DFT results

crystal & space group & functional & remark & mixing enthalpy with respect to Pmc21 CdZnGeO$_{4}$ and Pmc21 CdCuGeO$_{4}$ [meV/atom] \\
\hline
Cd$_{2}$ZnCuGe$_{2}$O$_{8}$ & Pm, #6 & DFT (LDA) & doubtful: it includes the strain energy of another functional's geometry & 4.663 \\